First-principles data

a-InGaZnO (In:Ga:Zn = 2:2:1), Ga atom (bonded to 4 O; 2.42 Å from the defect) at interstitial H (charge +1; as a hydroxyl; nearest metals Ga at 2.4 Å, Ga at 2.4 Å, In at 2.9 Å, In at 3.1 Å and Ga at 3.1 Å); LAK on r2SCAN geometries (remark: such values missed their lab check; a learned potential made the glass); C_Q (e²qQ/h) of ⁷¹Ga: -22.0 MHz